Simulation summary

| Crystal | Space group | Case | Method | Remark | Result |
|---|---|---|---|---|---|
| gas-phase ligand exchange CoCp(CO)2 + AlH3 → CoH(CO)2 + AlH2Cp | - | - | ωB97X-D3(BJ) | - | transition-state entropy at 298 K and 1 bar (relative to the separated reactants, singlet path, step 2 of 2) -157.2 J/(mol K); zero-point contribution to the transition-state enthalpy (relative to the separated reactants, singlet path, step 2 of 2) 6.5 kJ/mol |
| As₂Se₃ | C2/m, #12 | Cu on the As site, 4i site, CN = 6 (Se), mean d = 2.68 Å | r2SCAN+rVV10 | - | distance from the Cu atom to its nearest neighbour, Se (charge -4) 2.37 Å; displacement of the Cu atom from the lattice site (charge -4) 0.72 Å |
| alpha-Al₂O₃ | R3̄c, #167 | Fe on the Al site, charge -1, spin 2, about C1 symmetry, nucleus: Al with 6 O at 1.86 to 1.98 Å, 3.43 Å from the atom with the most spin | r2SCAN on HSE06 geometries | the isotropic part lacks core polarization | isotropic ²⁷Al hyperfine coupling a 2.03 MHz; axial ²⁷Al hyperfine coupling b (A∥ = a + 2b) 0.61 MHz |
| gaseous MnI⁺ | - | sextet, cation of: manganese monoiodide | ωB97X-D3(BJ) | - | Hirshfeld charge on the Mn atom 0.93 e; Hirshfeld charge on the I atom 0.07 e; Hirshfeld spin population on the Mn atom 4.80; Hirshfeld spin population on the I atom 0.20 |
| gaseous Fe(CO)3(N2) | - | name: tricarbonyl(dinitrogen)iron | ωB97M-V without VV10//ωB97X-D3(BJ) | not checked against measurements | mean static electronic polarizability 14.5 Å³ |
| InGaZnO₄ in the amorphous state | - | In atom (bonded to 4 O and 1 H; to 5 O without the defect; 1.89 Å from the defect) at interstitial H (charge -1; as H on metal; nearest metals Zn at 1.7 Å, In at 1.9 Å, Zn at 2.7 Å, In at 2.9 Å and Ga at 3.3 Å) | r2SCAN | not checked against measurements; a learned potential made the glass; usually not the lowest form at this charge; includes a lasting rearrangement of the glass; without the cell's charged background, about 0.2 eV higher per unit of positive charge; with the core hole its sign may differ | initial-state In 1s binding-energy shift (relative to its element's mean in the defect-free film) 0.14 eV; initial-state In 1s binding-energy shift (relative to the same atom without the defect) 0.01 eV |
| bare TiN(100) | - | TiCl4 adsorbed on a full inhibitor layer of acetic acid (bound by AcOH → C2H3O2* + ½ H2; 5.6 per nm²), less one molecule per cell,, 1.78 nm² cell | transition-state theory on r2SCAN+rVV10 | not checked against measurements; with estimated vibrations | Arrhenius activation energy of molecular desorption (250 °C) 1.87 eV; log10 of the prefactor of molecular desorption in s⁻¹ (250 °C) 18.2; log10 of the rate constant of molecular desorption in s⁻¹ (150 °C) -4.1; log10 of the rate constant of molecular desorption in s⁻¹ (250 °C) 0.2; log10 of the rate constant of molecular desorption in s⁻¹ (350 °C) 3.0 |
| TiB2 | P6/mmm | interstitial O, most stable site, O next to 1 B, O taken from O2 gas | r2SCAN+rVV10 on rescaled r2SCAN geometries | not checked against measurements | solution energy (without zero-point energy) 2.34 eV; solution energy (with zero-point energy from r2SCAN) 2.42 eV |
| gas-phase dissociative electron attachment e⁻ + SiMe3(OMe) → SiMe2(OMe)⁻ + CH3 | - | - | B2GP-PLYP-D3(BJ)//ωB97X-D3(BJ) | not checked against measurements | thermochemical threshold energy at 0 K 3.03 eV |
| free pair of neutral argon and mercury atoms | - | b = 0 trajectory on the lowest electronic state found, as a function of relative translational energy | scalar-relativistic MP2 | not checked against measurements | distance of closest approach (at 1 eV) 2.468 Å; distance of closest approach (at 3 eV) 2.128 Å; distance of closest approach (at 10 eV) 1.754 Å; distance of closest approach (at 30 eV) 1.437 Å; distance of closest approach (at 100 eV) 1.119 Å; distance of closest approach (at 300 eV) 0.864 Å |
| IrO₂ | P4₂/mnm, #136 | Ru on the O site | RPBE on r2SCAN geometries | - | magnetic moment of Ru 0.87 μB |
| Al₇BN₈ | Cm, #8 | Mo on the Al site, chemically ordered alloy, 4b site, 4 N neighbors, mean bond length 1.90 Å | r2SCAN | - | distance from the Mo atom to its nearest neighbour, N (charge -2) 2.11 Å; displacement of the Mo atom from the lattice site (charge -2) 0.31 Å |
| amorphous SiO2 with 4.1 Si-CH3 per nm² | - | surface Si atom (bonded to 2 O and C, and to Cl of the adsorbate; 1.9 Å below the adsorbate-free surface's top heavy atom) beside reacted HfCl4 (split into Cl3Hf (on O) and Cl (on Si)), coverage 0.69 per nm² | HSE06 ΔSCF on r2SCAN+rVV10 geometries | its lab check passed, but had no case like this; one small patch, and a learned potential made the glass; other products may be lower | core-level Si 2p3/2 binding energy (from the vacuum level of the adsorbate-free surface, calibrated to one measured line) 107.64 eV; core-level Si 2p3/2 binding-energy shift (relative to the substrate's own line) -0.46 eV |
| S at the fcc Ir Σ5 (310)[001] symmetric tilt GB | - | areal solute density 1/0.94 nm⁻² | PBEsol | only its sign in r2SCAN was checked against measurements | Rice-Wang change in the work of separation per solute atom (negative if embrittling) (solute at its most stable site on either fracture surface) -3.37 eV |
| I-covered Al(111) (3.6 I atoms per nm² on the terrace) | - | etch step *AlI2 + *I → AlI3(g) (the Al is an adatom, and takes I from the terrace), 1.10 nm² supercell | RPBE//r2SCAN+rVV10 | not checked against measurements; another form of the site takes a further ligand with no barrier | reaction energy (to the separated products) -0.04 eV; reaction energy (to the adsorbed products, before desorption) -0.26 eV |
| gas-phase dissociation ZnCl2(C2H4)⁻ → ZnCl(C2H4)⁻ (as loosely held pieces) + Cl | - | - | ωB97M-V//ωB97X-D3(BJ) | not checked against measurements | dissociation energy at 0 K 3.68 eV |
| AlMe2Cl on the (110) face of bare In₀.₅Ga₀.₅As | - | molecularly adsorbed at 0.69 per nm² | r2SCAN+rVV10 | this method missed its lab check; the alloy is an ordered stand-in | adsorption energy (against half a free [AlMe2Cl]2 molecule) -0.96 eV |
| amorphous Si3N4 with 4.3 NH2 and 4.3 NH per nm² | - | reaction N-H* + Si(nPr)Cl3 → N-Si(nPr)Cl2* + HCl (Si(nPr)Cl3 = trichloro(propyl)silane), 1.16 nm² cell | r2SCAN+rVV10 | its edge-sharing tetrahedra may be unusually reactive; one patch of a glass that a learned potential made; the slab has a lower form | length of the new Si-N bond in the product 1.69 Å |
| monoclinic HfO₂ | P2₁/c, #14 | Tc on the Hf site, spin magnetic moments of 3 and 2 μB in charge states 0 and -1, respectively | HISS | such values missed their lab check | emission width at 0 K (electron capture at charge 0) 0.56 eV |
| thermal ALD of WSi2 on Si-terminated tetragonal WSi2(112) from WBr5, then SiH4 | - | doses: 10 Pa for 2 s then 100 Pa for 10 s, with 5 s purges | a mean-field microkinetic model on rev-vdW-DF2 (worse than guessing on published processes) | this model missed its lab check; growth from the precursor alone may be false; some by-products' volatility is assumed; whether it grows is reversed if a metal atom can join or leave the film with one halogen; saturation is unsure, as dense layers rebuild the surface; rests on which adsorbates are assumed to crowd each other; by-products leave only because the model's crowding weakens their binding; a dose's limit may be the assumed depth at some temperatures | lowest temperature of the ALD window (scanned from 50 to 400 °C) 275 °C; highest temperature of the ALD window (scanned from 50 to 400 °C) 400 °C |
| GaAs | - | C on the Ga site, q = +1, defect density 1×10²⁰ cm⁻³, without phonon-carrier scattering | PBEsol (partly with r2SCAN force constants) + T-matrix and Boltzmann transport | the same calculation in r2SCAN missed its lab check on dopants that give free carriers; the defect's scattering is probably a little low | lattice thermal conductivity at 300 K (free paths limited by boundaries to 20 nm) 4.92 W/(m K); lattice thermal conductivity at 300 K (free paths limited by boundaries to 100 nm) 9.74 W/(m K); lattice thermal conductivity at 300 K (free paths limited by boundaries to 1000 nm) 17.9 W/(m K) |
| aqueous cleavage of the Si-Cl bond of Si(SiH3)3-Cl (a cluster model of silicon after a halogen's etch) by HO2⁻ (keeping its O-O bond) | - | plus 3 explicit H2O, etchant conc. 1 M, proceeding associatively | r2SCAN-D4/SMD//B3LYP-D4 | this method missed its lab check; rough, as its top isn't a saddle | Gibbs energy barrier at 25 °C (largest rise from the reactants or any minimum reached first) 36.0 kJ/mol; log10 of the Eyring rate per bond in s⁻¹ (25 °C, 1 mol/L of etchant) 6.5 |
| the reaction CF3C(O)2CC(CF3)O* → CF3C(O)CC(CF3)O* + O* on Rh(211) | - | - | optB88-vdW//rev-vdW-DF2 | the same calculation in rev-vdW-DF2 missed its lab check | activation barrier from the adsorbed reactant 0.40 eV |
| chlorine adatom on free-standing single-layer phosphorene | - | - | HSE06 | such sites, shapes and spins missed their lab check | height of the Cl atom above the sheet's outer atomic plane (charge 0) 2.29 Å; Bader charge of the Cl atom (charge 0) -0.48 e; net spin moment (charge -1) 0.0 μB; distance from the Cl atom to its nearest neighbour, P (charge -1) 2.51 Å; height of the Cl atom above the sheet's outer atomic plane (charge -1) 2.56 Å; Bader charge of the Cl atom (charge -1) -0.65 e |